Simulation summary

According to HISS, an As dangling bond (backed by one Al, one Ga and one In) with added SH near the interface of Al2O3 on As-terminated In0.5Ga0.5As(001) (1.1 Å inside the In0.5Ga0.5As from interface 1, where its top As-terminated (001) surface meets Al2O3) (remark: one site in one model; shallow levels aren't counted; a lower structure may be missing; the passivant doesn't stay bonded at the defect; the defect moves or rebonds away from this site) has a stable charge across the gap of In0.5Ga0.5As of 0.00 e.